Simulation summary

According to DFT-r2SCAN, AgRhSe2 [C2/m, monoclinic] has a calculated least direct gap of 0.49 eV.

According to DFT-r2SCAN, Na4VO4(OH) [Pnma, orthorhombic] has an electron effective mass of 8.00 m_e.

According to r2SCAN+rVV10, C12H12N10O10S2Zn [P-1, triclinic] has a field gradient Vzz (Zn) of 6.58 ×10²¹ V/m², a field gradient's asymmetry (Zn) of 0.08, a quadrupole coupling size (Zn) of 19.4 MHz, a highest NQR line (Zn) of 5.82 MHz, a field gradient Vzz (S) of -7.52 ×10²¹ V/m² and a field gradient's asymmetry (S) of 0.44.

At the DFT-r2SCAN level, TaO2F (tantalum dioxyfluoride) [Cc, monoclinic] shows a hole mass (normal to the bc plane) of 1.6 m_e, a hole mass (along b) of 2.2 m_e and a hole mass (along c) of 2.5 m_e.

According to DFT-r2SCAN, Mn4Cr3Se8 [R-3m, rhombohedral] has a resistivity times mean free path along worst axis of 43.9 ×10⁻¹⁶ Ω m² and a spin polarisation of current of 85 %.

At the DFT-r2SCAN level, La4Mg3Co2 [P2/m] shows an elastic constant (C46) of -4.6 GPa.

According to DFT-r2SCAN, YNi5Si2 [Immm] has an absorption of a small sphere in water (400 to 700 nm) of 21 μm²/μm³ and an absorption of a small sphere in water (700 to 1350 nm) of 4.4 μm²/μm³.

According to DFT-r2SCAN, Ta6WAl [Pm-3] (remark: metallic, and in good metals electrons carry most of the heat) has a bulk over shear modulus of 2.43, a longitudinal sound speed of 4.55 km/s, a transverse sound speed of 2.35 km/s, a mean sound speed of 2.63 km/s, a Debye temperature of 301 K and a minimum lattice thermal conductivity of 0.76 W/(m K).

At the DFT-r2SCAN level, Y2Ni2Si [C2/c, monoclinic] shows a bulk modulus of 105 GPa.

At the r2SCAN+rVV10 shifted to the HSE06 gap level, C17H26N2O9 [P1, triclinic] shows a refractive index at 589 nm (at 42° from c) of 1.56, a refractive index at 589 nm (at 44° from b) of 1.59 and a refractive index at 589 nm (at 23° from a) of 1.63.

According to DFT-r2SCAN, Ti2NbV2B6 [Cmmm, orthorhombic] has an interband ε2 (0.5 eV) of 61, an interband ε2 (0.75 eV) of 45, an interband ε2 (1 eV) of 37, an interband ε2 (1.25 eV) of 29, an interband ε2 (1.5 eV) of 27 and an interband ε2 (2 eV) of 22.

At the DFT-r2SCAN level, Sr3ZnSn3 [C2/m, monoclinic] shows a bulk modulus of 39 GPa.

According to r2SCAN shifted to the HSE06 gap, Li3TaO4 (lithium orthotantalate) [I4/mmm, tetragonal] has a refractive index at long wavelengths of 1.99, an electronic permittivity of 3.97, a refractive index at 589 nm of 2.04, a birefringence at long wavelengths of 0.178, a birefringence at 589 nm of 0.191 and a Abbe number of 33.

According to r2SCAN+U+rVV10, VBr3 [P-1] has a mean Bader basin volume (V) of 10.2 Å³ and a mean Bader basin volume (Br) of 33.2 Å³.

According to r2SCAN+rVV10, RbTlCu2Br4 [I222, orthorhombic] has a quadrupole coupling size (Br) of 147 MHz and a highest NQR line (Br) of 75.7 MHz.

According to DFT-r2SCAN, La6ZnAl5 [Cmmm, orthorhombic] has a nearest neighbours (La–Zn) of 3.27 Å and a nearest neighbours (La–Al) of 3.28 Å.